First-principles data

chemisorbed F on ferromagnetic Co(0001), 2.1 F atoms/nm², most stable site by rev-vdW-DF2 -> max. host atom displacement 0.07 Å, host strain energy E_strain 0.08 eV